First-principles data

Formula  Symmetry  Functional  Result
V2AsSe  P-6m2  DFT (r2SCAN)  density 6.05 g/cm³; energy above competing phases 64 meV/atom; cohesive energy 4.48 eV/atom
WMoN4  P212121  DFT (r2SCAN)  density 7.72 g/cm³; cohesive energy 5.69 eV/atom
MnAgSbO4F2  P-1  r2SCAN+U+rVV10  density 6.27 g/cm³; energy above competing phases -6 meV/atom; states at Fermi level 0.05 per eV per atom
Ag2OF  Pnna  DFT (r2SCAN)  density 7.21 g/cm³; energy above competing phases 0 meV/atom; cohesive energy 3.02 eV/atom; states at Fermi level 0.06 per eV per atom
intermetallic YFeOs  Pnma  DFT (r2SCAN)  density 10.11 g/cm³; energy above competing phases 179 meV/atom; cohesive energy 5.70 eV/atom; states at Fermi level 0.70 per eV per atom
Rh2GeS5  Pnnm  r2SCAN+rVV10  density 5.11 g/cm³; energy above competing phases 160 meV/atom; cohesive energy 4.28 eV/atom; states at Fermi level 0.60 per eV per atom
scandium nickel silicide ScNi4Si2  P4_2/mnm  DFT (r2SCAN)  density 6.39 g/cm³; energy above competing phases 39 meV/atom; cohesive energy 5.22 eV/atom; states at Fermi level 0.79 per eV per atom
intermetallic LiFe2Pd3Al6  P-3m1  DFT (r2SCAN)  density 6.15 g/cm³; cohesive energy 4.30 eV/atom; states at Fermi level 0.449 per eV per atom
TiSbO5C  P2_1/m  r2SCAN+U+rVV10  density 4.19 g/cm³; states at Fermi level 0.037 per eV per atom
TaGaC  P3m1  DFT (r2SCAN)  density 10.45 g/cm³; energy above competing phases 308 meV/atom; cohesive energy 6.29 eV/atom; states at Fermi level 0.26 per eV per atom
Cu3VO4  I-42m  DFT (r2SCAN)  density 5.53 g/cm³; energy above competing phases 50 meV/atom; cohesive energy 4.79 eV/atom
lanthanum nickel indium oxide La2NiInO6  P2_1/c  r2SCAN+U  density 7.07 g/cm³; energy above competing phases 57 meV/atom
manganese cobalt phosphide MnCo2P  Fm-3m  DFT (r2SCAN)  density 7.78 g/cm³; energy above competing phases 149 meV/atom; cohesive energy 4.33 eV/atom; states at Fermi level 0.23 per eV per atom
calcium chromium oxide CaCrO3  Pnma  r2SCAN+U  density 4.44 g/cm³; energy above competing phases 46 meV/atom
calcium bismuth iron oxide CaBiFeO4  Pca2_1  r2SCAN+U  density 6.62 g/cm³; energy above competing phases 52 meV/atom
Na4(OCN)I3  Pnma  DFT (r2SCAN)  density 3.28 g/cm³; cohesive energy 3.61 eV/atom
cesium chromium osmium oxide CsCr2OsO6  P6_3/mcm  r2SCAN+U  density 5.21 g/cm³; energy above competing phases 23 meV/atom
Si3BP5  C2/m  r2SCAN+rVV10  density 2.68 g/cm³; energy above competing phases 86 meV/atom; cohesive energy 4.43 eV/atom; states at Fermi level 0.13 per eV per atom
titanium manganese gallium silicide Ti6Mn9Ga2Si  R-3m  DFT (r2SCAN)  density 6.15 g/cm³; cohesive energy 4.02 eV/atom; states at Fermi level 0.685 per eV per atom
copper molybdenum oxide Cu4MoO5  P42_12  DFT (r2SCAN)  density 5.50 g/cm³; energy above competing phases 39 meV/atom; cohesive energy 4.65 eV/atom
ScPS4  P21/c  r2SCAN+rVV10  density 2.36 g/cm³; energy above competing phases 27 meV/atom; cohesive energy 4.41 eV/atom
iron gallium germanide Fe4Ga3Ge  Im-3m  revTPSS  density 9.13 g/cm³; states at Fermi level 0.92 per eV per atom
CoTcO3  R3c  DFT (r2SCAN)  density 6.49 g/cm³; energy above competing phases 30 meV/atom; cohesive energy 5.33 eV/atom
defect pyrochlore Fe2RbF6  -  r2SCAN+U  density 3.90 g/cm³; energy above competing phases -10 meV/atom